| Crystal | Case | Method | Remark | Average polar displacement of Zr along a [Å] | Average polar displacement of Zr along b [Å] | Average polar displacement of Zr along c [Å] | Formal-charge ionic polarization [μC/cm2] |
|---|---|---|---|---|---|---|---|
| Ruddlesden-Popper Sr3Zr2O7 | (001) film at -2% biaxial strain, space group Cmc21, the ideal Ruddlesden-Popper cell's axes a ≤ b | r2SCAN+rVV10 | not checked against measurements | 0.007 | 0.007 | 0.000 | 3.3 |